Computed values

A neutral vacancy on the cadmium sublattice (VCd) (site 1 of 6) in Cd2SeTe (#25) (supercell size: 24 atoms) was studied in r²SCAN+D3(BJ) (remark: doubtful), where its net spin moment of the cell equals 0.148 μB and its largest spin moment on one atom equals 0.067 μB.

Within r²SCAN+rVV10, a neutral vacancy on the fluorine sublattice (VF) (3-fold site) in BaSr2ZnF8 (#10) (supercell size: 36 atoms) is found to have a net spin moment of the cell of 1 μB and a largest spin moment on one atom of 0.158 μB.

A zinc atom occupying a copper lattice site (ZnCu) in Rb2CuTaSe4 (#2) (1/4 substitution) was studied in GGA-PBEsol (remark: doubtful: it relaxed to a cell whose proportions differ from the given one's by over 8%), where its net spin moment of the cell equals 1 μB and its largest spin moment on one atom equals 0.192 μB.

Within r2SCAN meta-GGA, a scandium atom occupying an iron lattice site (ScFe) in epsilon-FeSi (1/32 substitution) (remark: doubtful: the moment doesn't fit the electron count, so bands are partly filled on this k-mesh) is found to have a net spin moment of the cell of 28.5 μB and a largest spin moment on one atom of 1.858 μB.

Within TPSS, a neutral vacancy on the silicon sublattice (VSi) (site 2 of 5) in GeSi4 (#119) (supercell size: 50 atoms) is found to have a net spin moment of the cell of 2 μB and a largest spin moment on one atom of 0.128 μB.

A gadolinium atom occupying a bismuth lattice site (GdBi) in paraguanajuatite (Bi2Se3) (1/14 substitution) was studied in rVV10, where its net spin moment of the cell equals 7 μB and its largest spin moment on one atom equals 6.903 μB.

A neutral oxygen self-interstitial (O(i)) in Fe2ZrO5 (#63) (supercell size: 48 atoms) was studied in WC, where its net spin moment of the cell equals 0.000 μB and its largest spin moment on one atom equals 3.861 μB.

Within GGA-PBEsol, a neutral vacancy on the oxygen sublattice (VO) (4-fold site) in CaTiO3 (#74) (supercell size: 40 atoms) (remark: doubtful: the moment doesn't fit the electron count, so bands are partly filled on this k-mesh) is found to have a net spin moment of the cell of 1.288 μB and a largest spin moment on one atom of 0.143 μB.

A cobalt atom occupying a copper lattice site (CoCu) in NaCuZrS3 (#63) (1/6 substitution) was studied in r2SCAN meta-GGA, where its net spin moment of the cell equals 2 μB and its largest spin moment on one atom equals 1.803 μB.

A neutral As vacancy in Rb2GeAs2 (Ibam) (30-atom cell) was studied in GGA-PBEsol, where its net spin moment of the cell equals 1 μB and its largest spin moment on one atom equals 0.120 μB.

Within PBEsol+U, an aluminum atom occupying a manganese lattice site (AlMn) (site 2 of 2) in α-MnMoO4 (dopant: Al, 25%) (remark: not the ground state) is found to have a net spin moment of the cell of 16 μB and a largest spin moment on one atom of 4.606 μB.

Within MGGAC, Pb substituting for Bi (site 1 of 4) in BiBr (P-1) (1 in 16) is found to have a net spin moment of the cell of 0.994 μB and a largest spin moment on one atom of 0.318 μB.

A neutral vacancy on the gallium sublattice (VGa) (site 1 of 7) in Ga7AlN5P3 (#6) (supercell size: 32 atoms) was studied in r2SCAN meta-GGA (remark: doubtful: the moment doesn't fit the electron count, so bands are partly filled on this k-mesh), where its net spin moment of the cell equals 0.880 μB and its largest spin moment on one atom equals 0.389 μB.

Within r2SCAN meta-GGA, Mn substituting for Cu in MgCu2SiSe4 (Pmn21) (1 in 8) is found to have a net spin moment of the cell of 4.074 μB and a largest spin moment on one atom of 4.056 μB.

Within r²SCAN+rVV10, a nickel atom occupying an iridium lattice site (NiIr) in NaPbIrH6 (#216) (1/4 substitution) (remark: doubtful: the moment doesn't fit the electron count, so bands are partly filled on this k-mesh) is found to have a net spin moment of the cell of 0.852 μB and a largest spin moment on one atom of 0.363 μB.

Within vdW-DF2, an antimony atom occupying an aluminum lattice site (SbAl) in Mn2CoAl (#216) (dopant: Sb, 25%) (remark: doubtful: the moment doesn't fit the electron count, so bands are partly filled on this k-mesh) is found to have a net spin moment of the cell of 29.25 μB and a largest spin moment on one atom of 3.403 μB.

Within MGGAC, a silver atom occupying a sodium lattice site (AgNa) in juangodoyite Na2CuC2O6 (1/8 substitution) is found to have a net spin moment of the cell of 4.001 μB and a largest spin moment on one atom of 0.693 μB.

Within GGA-PBEsol, Ce substituting for La in Ba2LaTaO6 (R-3) (1 in 4) is found to have a net spin moment of the cell of 1 μB and a largest spin moment on one atom of 0.758 μB.

A neutral Zn-on-S antisite (site 1 of 3) in Zn2SSe (Pmm2) (24-atom cell) was studied in r2SCAN meta-GGA (remark: doubtful: the moment doesn't fit the electron count, so bands are partly filled on this k-mesh), where its net spin moment of the cell equals 0.902 μB and its largest spin moment on one atom equals 0.122 μB.

Pt substituting for Rh (site 2 of 2) in Ru3Rh2Co7 (P3m1) (25% Pt) was studied in MGGAC (remark: doubtful: differences from other cells or methods may come from unequal k-meshes, smearings or other settings), where its net spin moment of the cell equals 28.25 μB.

Within BEEF-vdW, a lead atom occupying an indium lattice site (PbIn) in InO (#139) (dopant: Pb, 5.56%) (remark: doubtful) is found to have a net spin moment of the cell of 0.259 μB and a largest spin moment on one atom of 0.048 μB.

A neutral vacancy on the lanthanum sublattice (VLa) in monoclinic LaPO4 (supercell size: 24 atoms) was studied in GGA-PBEsol, where its net spin moment of the cell equals 3 μB and its largest spin moment on one atom equals 0.339 μB.

A molybdenum atom occupying a titanium lattice site (MoTi) in ilmenite MgTiO3 (1/8 substitution) was studied in vdW-DF-cx, where its net spin moment of the cell equals 2 μB and its largest spin moment on one atom equals 1.335 μB.

O substituting for Cl in Cs2NaIrCl6 (P-3m1) (1 in 18) was studied in r2SCAN meta-GGA, where its net spin moment of the cell equals 1 μB and its largest spin moment on one atom equals 0.496 μB.

Within r2SCAN meta-GGA, a gold atom occupying a mercury lattice site (AuHg) (site 4 of 4) in Hg4Zn2Se3Te3 (#6) (1/8 substitution) (remark: doubtful: the moment doesn't fit the electron count, so bands are partly filled on this k-mesh) is found to have a net spin moment of the cell of 0.630 μB and a largest spin moment on one atom of 0.100 μB.

Within vdW-DF-cx, a neutral Ir-on-Te antisite in IrAsTe (Pmn21) (24-atom cell) (remark: doubtful: the moment doesn't fit the electron count, so bands are partly filled on this k-mesh) is found to have a net spin moment of the cell of 0.671 μB and a largest spin moment on one atom of 0.242 μB.

Within GGA-PBEsol, a neutral vacancy on the lutetium sublattice (VLu) in LuScB2O6 (#148) (supercell size: 40 atoms) is found to have a net spin moment of the cell of 2.995 μB and a largest spin moment on one atom of 0.192 μB.

Within EV93, As substituting for O in rock-salt BaO (Fm-3m) (1 in 16) is found to have a net spin moment of the cell of 0.996 μB and a largest spin moment on one atom of 0.304 μB.

A silicon atom occupying an aluminum lattice site (SiAl) in CuAlI4 (#82) (1/5 substitution) was studied in GGA-PBEsol, where its net spin moment of the cell equals 1 μB and its largest spin moment on one atom equals 0.213 μB.

A neutral vacancy on the tantalum sublattice (VTa) in LiTaCoAl (#216) (supercell size: 32 atoms) was studied in r2SCAN meta-GGA (remark: doubtful: the moment doesn't fit the electron count, so bands are partly filled on this k-mesh), where its net spin moment of the cell equals 1.59 μB and its largest spin moment on one atom equals 0.241 μB.

Within mTASK, a mercury atom occupying a lithium lattice site (HgLi) in LiSbF6 (#148) (1/4 substitution) is found to have a net spin moment of the cell of 1 μB and a largest spin moment on one atom of 0.590 μB.

Neutral copper in an interstitial position (Cu(i)) in CrAlF6 (#148) (supercell size: 32 atoms) was studied in r2SCAN meta-GGA, where its net spin moment of the cell equals 13 μB and its largest spin moment on one atom equals 2.785 μB.